Computed values

## ordered Al₀.₅In₀.₅ (space group R3̄m), Ga substitutional on In, on 1 of 16 sublattice sites
PBE results
substitution energy E_sub: -0.2 eV